r2SCAN+rVV10 predicts that bis(cyclopentadienyl)dimethylhafnium adsorbed on a full inhibitor layer of butanethiol (bound by BuSH → C4H9* + S* + ½ H2; 2.7 per nm²), less one molecule per cell, on clean (110) facet of W (A = 1.48 nm² per cell) (remark: not checked against measurements) has a molecular adsorption energy (negative if bound) of -1.21 eV. r2SCAN+rVV10 predicts that tricarbonyl(trimethylenemethane)ruthenium adsorbed on a full inhibitor layer of N,N-dimethylaniline (bound by PhNMe2 → C8H10N* + ½ H2; 1.9 per nm²) on bare Ru(0001) (1.57 nm² cell) (remark: not checked against measurements) has a molecular adsorption energy (negative if bound) of -0.61 eV. r2SCAN+rVV10 predicts that H2O adsorbed on a full inhibitor layer of butylphosphonic acid (bound by BuPO3H2 + OH* → PC4H10O3* + H2O; 3.4 per nm²) on a-SiO₂ slab with 4.1 surface OH per nm² (A = 1.45 nm² per cell) (remark: this method missed its lab check on layers' densities and losses; one patch of a glass that a learned potential made; the slab has a lower form) has a molecular adsorption energy (negative if bound) of -0.86 eV. optB88-vdW//r2SCAN+rVV10 gives (diisopropylamino)silane adsorbed on a-Si₃N₄ with an areal density of 4.3 per nm² for NH₂ and 4.3 per nm² for NH (A = 1.16 nm² per cell) (remark: not checked against measurements; one patch of a glass that a learned potential made; the slab has a lower form) a molecular adsorption energy (negative if bound) of -0.82 eV.